Simulation summary

Q: What does DFT-HSE06 give for the (010) face of yttrium monoaluminate (#63) (terminated by 2 Al, with 2 O beneath, from the bulk band edges)?
A: The ionization energy is 7.56 eV.

Task: estimate the DFT-r2SCAN result for the (01-2) face of Y4Zr3O12 (#2) (terminated by 3 O, with O beneath, from the bulk band edges).
Answer: ionization energy 6.64 eV

Q: What does DFT-r2SCAN give for the (001) face of double perovskite La2ZnIrO6 (La2O2-terminated, with 2 O beneath, from the bulk band edges)?
A: The ionization energy is 2.68 eV.

Q: What does DFT-r2SCAN give for the (11-20) face of Bi6SeO12 (#148) (Bi-terminated, with O and BiO beneath, from the bulk band edges)?
A: The ionization energy is 4.94 eV.